DFT results

## rhombohedral Al3Ca2Si (02-21) [R-3m]
DFT-r2SCAN results
E_vac − EF: 3.52 eV

## Mn3Fe2Si3 [P63/mcm], (0001) surface
DFT-r2SCAN results
E_vac − EF: 4.03 eV

## tetragonal Th2LaSi6 (116) [I4_1/amd]
DFT-r2SCAN results
E_vac − EF: 3.81 eV

## orthorhombic Ga2FeMn (012) [Pmmm]
DFT-r2SCAN results
E_vac − EF: 4.60 eV